PBEsol on HSE06 geometries gives Nb on Hf's site next to interstitial N in monoclinic HfO2 in P21/c (charge +1, spin 1/2, about C1 symmetry, nucleus: Nb with 7 O at 1.98 to 2.29 Å and 1 N at 2.09 Å, part of the defect, 2.09 Å from the atom with the most spin) (remark: transition-metal guests' couplings missed their lab check; this charge is never the stable one) an isotropic ⁹³Nb hyperfine coupling a of -23.8 MHz and an axial ⁹³Nb hyperfine coupling b (A∥ = a + 2b) of 2.21 MHz.
PBEsol on HSE06 geometries gives the Nb_Zr–Cl_O pair in monoclinic zirconium oxide in P2₁/c (charge +1, spin 1/2, on the O site with 3 Zr at a mean 2.09 Å, about C1 symmetry, nucleus: Nb with 6 O at 2.03 to 2.20 Å and 1 Cl at 2.37 Å, part of the defect and with the most spin) (remark: transition-metal guests' couplings missed their lab check; much of the isotropic part may be the PAW potential's error; the PAW potential put a test molecule's isotropic part far off; the orbital term is left out, and may be large) an isotropic ⁹³Nb hyperfine coupling a of -133 MHz.
r2SCAN on HSE06 geometries gives Nb_Ga in gallium(III) phosphide (charge +1, spin 1/2, about D2d symmetry, nucleus: Nb with 4 P at 2.42 Å, part of the defect and with the most spin) (remark: transition-metal guests' couplings missed their lab check; much of the isotropic part may be the PAW potential's error; the PAW potential put a test molecule's isotropic part far off; the orbital term is left out, and may be large; in a test radical the isotropic part was over 25% off the all-electron value) an isotropic ⁹³Nb hyperfine coupling a of -69.5 MHz.